compound  symmetry  case  method  remark  result
Mg4Hg2S5Se  P3m1, No. 156  -  PBEsol  -  directional harmonic mean hole mass ⟨1/m_h*⟩⁻¹ 0.218 m0
K2SI3Br3  Fmm2  -  WC  doubtful  directional harmonic mean hole mass ⟨1/m_h*⟩⁻¹ 0.778 m0
GaAlN2  Cm  -  PBEsol  -  directional harmonic mean hole mass ⟨1/m_h*⟩⁻¹ 0.617 m0
Cs2InSb  P21/m  -  r2SCAN  -  directional harmonic mean hole mass ⟨1/m_h*⟩⁻¹ 1.249 m0
C26H18N4Ni  Cmc21  at 4.5 GPa  LDA  -  directional harmonic mean hole mass ⟨1/m_h*⟩⁻¹ 1.659 m0
Cs2HfClBr5  I4mm, No. 107  keeping the Cs2TiClBr5 lattice  LAK  doubtful  directional harmonic mean hole mass ⟨1/m_h*⟩⁻¹ 1.250 m0
C6H4Br2O2Se  Pc  at 1.5 GPa  MS-B86bl  doubtful  directional harmonic mean hole mass ⟨1/m_h*⟩⁻¹ 4.126 m0
C6HBr2N3O6  C2, No. 5  -  rVV10  doubtful  directional harmonic mean hole mass ⟨1/m_h*⟩⁻¹ 2.922 m0
C6H12N2S4  P-1, No. 2  -  rMGGAC  doubtful  directional harmonic mean hole mass ⟨1/m_h*⟩⁻¹ 4.070 m0
Rb2LiAuH6  I4/mmm  +0.5% uniaxial strain along [100]  PBEsol  doubtful  directional harmonic mean hole mass ⟨1/m_h*⟩⁻¹ 0.765 m0
C4H12Ag2N4O8Pt  P2_1/c, No. 14  1.5 GPa  r2SCAN+D3(BJ)  doubtful  directional harmonic mean hole mass ⟨1/m_h*⟩⁻¹ 0.921 m0
Sn2NbVO8F2  Cm, No. 8  -  PBEsol  doubtful  directional harmonic mean hole mass ⟨1/m_h*⟩⁻¹ 3.428 m0
CuFeBr2I2  C2  -  r2SCAN  -  directional harmonic mean hole mass ⟨1/m_h*⟩⁻¹ 1.356 m0; largest local magnetic moment (spin contribution) 3.730 μ_B
Ag2InF5  Cmcm  -1% biaxial strain in the (010) plane  r2SCAN  doubtful  directional harmonic mean hole mass ⟨1/m_h*⟩⁻¹ 3.522 m0
UCd2O5  C2/c, No. 15  +3% biaxial strain parallel to (001), zero out-of-plane strain  PBEsol  -  directional harmonic mean hole mass ⟨1/m_h*⟩⁻¹ 2.231 m0; E(ε) − E(0) 20.80 meV/atom; mean biaxial stress (tension positive) 7.224 GPa
Ba3In2O5Se  P4/mmm, No. 123  -  EV93  -  directional harmonic mean hole mass ⟨1/m_h*⟩⁻¹ 0.952 m0
β-vanadium(V) oxide  P2_1/m, No. 11  uniaxial [010] strain of +2%  rev-vdW-DF2  -  directional harmonic mean hole mass ⟨1/m_h*⟩⁻¹ 2.436 m0; E(ε) − E(0) 3.132 meV/atom; axial stress under uniaxial loading (tensile positive) 4.422 GPa
indium vanadate-III  -  +1% (001) biaxial strain  r2SCAN  doubtful  directional harmonic mean hole mass ⟨1/m_h*⟩⁻¹ 1.496 m0
NaVN2  Fd-3m  -  SG4  doubtful  directional harmonic mean hole mass ⟨1/m_h*⟩⁻¹ 0.276 m0
BeZn4Se2Te3  R3m  -  rMS-RPBEl  -  directional harmonic mean hole mass ⟨1/m_h*⟩⁻¹ 0.288 m0
ordered Li2TlAlSe1.5S2.5  P1, No. 1  -  r2SCAN  doubtful  directional harmonic mean hole mass ⟨1/m_h*⟩⁻¹ 0.598 m0
Nb2MoO8  Cmm2, No. 35  7.5 GPa  PBEsol  -  directional harmonic mean hole mass ⟨1/m_h*⟩⁻¹ 2.244 m0
PbZn5Te6  P3m1, No. 156  -  LDA  -  directional harmonic mean hole mass ⟨1/m_h*⟩⁻¹ 0.318 m0
scandia (Sc2O3)  Pbca, No. 61  +3.6% biaxial strain parallel to (100), zero out-of-plane strain  HSE06  doubtful  directional harmonic mean hole mass ⟨1/m_h*⟩⁻¹ 1.432 m0